- MgB2O4 in No. 82: HSE06 theoretical VBM–CBM gap 8.63 eV
- Cu5Si2 in No. 123: r²SCAN theoretical VBM–CBM gap 0.00 eV
- Ca2GaSnN3 in No. 14: r²SCAN theoretical VBM–CBM gap 1.50 eV
- AlIrO3 in C2/m: r²SCAN theoretical VBM–CBM gap 1.85 eV
- RbBC8 in No. 6: HSE06 theoretical VBM–CBM gap 0.54 eV
- BaAgAs in No. 187: HSEsol theoretical VBM–CBM gap 0.30 eV
- Ga2TeSe2 in I41md: G0W0 with spin-orbit coupling theoretical VBM–CBM gap 2.82 eV
- SrTaSO7 in No. 2: r²SCAN theoretical VBM–CBM gap 1.26 eV
- MnTa2O6 in No. 136: r2SCAN+U theoretical VBM–CBM gap 2.32 eV
- AgMgCdInTe4 in No. 82: r2SCAN+rVV10 theoretical VBM–CBM gap 1.15 eV
- K2Na4Co2O5 in No. 136: r2SCAN+U theoretical VBM–CBM gap 2.36 eV
- Cs2CaTe2 in No. 72: HSE06 theoretical VBM–CBM gap 3.06 eV
- AlGeSiTe in No. 164: DD-r2SCANH with spin-orbit coupling theoretical VBM–CBM gap 1.29 eV
- Ca3MgSe4 in No. 221: r2SCANh theoretical VBM–CBM gap 2.35 eV
- Rh2O3(II)-type Al2O3: r²SCAN theoretical VBM–CBM gap 6.56 eV [experiment: Al2O3 (phase not stated): band gap 8.8 eV]
- Ba5Ti4Ge(BO3)10 in No. 15: HSE06 theoretical VBM–CBM gap 4.39 eV